First-principles data

Crystal, Symmetry, Case, Method, Result
Ti₄Pt₃NiGe₄, P4̄m2, "As replacing Ge (4-fold site), 1 in 16", DFT-PBEsol, ΔE_sub 0.5 eV
BaCuBi(110) surface, I4₁md, 5.0 Å film, DFT (LDA), electron affinity 3.0 eV